DFT results

formula; case; theory; remark; saddle-point energy with respect to the gaseous reactant [eV]
H₂O* → OH* + H* on Ru(101̄5) at a p-cymene precoverage of 0.6 nm⁻²; 1.69 nm² cell, cymene: p-cymene; r2SCAN+rVV10//rev-vdW-DF2; "the same calculation in rev-vdW-DF2 missed its lab check on clean surfaces' barriers; the search may have missed a lower arrangement of the layer; any barrier to entering the layer is left out"; -0.23
reaction Ir(EtCp)(chd)* → Ir(cyclo[CH2CHCHCHCHCH])(EtCp)* + H* on Ir(211) precovered with 7.7 NH per nm²; 1.82 nm² cell, chd: 1,3-cyclohexadiene; RPBE//rev-vdW-DF2; -; 2.84